trigonal Cd6S2SeTe3 (P3m1), neutral vacant sulfur site (Va_S) (site 2 of 2), 36-atom cell
functional: hybrid DFT (HSE06)
mean outward NN displacement Δr around the defect: -0.203 angstrom
largest displacement of a host atom: 0.934 angstrom

monoclinic ordered Ga0.2Al0.8N (Cm), neutral vacant nitrogen site (Va_N) (site 5 of 5), 50-atom cell
functional: DFT (r2SCAN)
mean outward NN displacement Δr around the defect: -0.010 angstrom
largest displacement of a host atom: 0.094 angstrom

tetragonal AlFe2Ti3 (P4/mmm), neutral titanium-on-aluminum antisite defect (Ti_Al), 24-atom cell
functional: DFT (r2SCAN)
mean outward NN displacement Δr around the defect: -0.008 angstrom
largest displacement of a host atom: 0.044 angstrom

hexagonal AlCdLa3S7 (P6_3), neutral cadmium-on-lanthanum antisite defect (Cd_La), 24-atom cell
functional: DFT (r2SCAN)
mean outward NN displacement Δr around the defect: 0.023 angstrom
largest displacement of a host atom: 0.314 angstrom